Within HSE06 on r²SCAN geometries, an O atom (bonded to 2 In and 1 Zn; 1.90 Å from the defect) at an O vacancy holding two H (charge 0; as two H on metals; the missing O was bonded to 4 In; nearest metals In at 2.1 Å, In at 2.3 Å, In at 2.3 Å, In at 2.5 Å and Zn at 3.5 Å) in a-InGaZnO4 at a low density of 5.53 g/cm³ (remark: such values missed their lab check; a learned potential made the glass; the structure isn't a minimum in HSE06; the sign means little, as η is near 1) is found to have a ¹⁷O NMR quadrupolar coupling parameter C_Q of 4.88 MHz.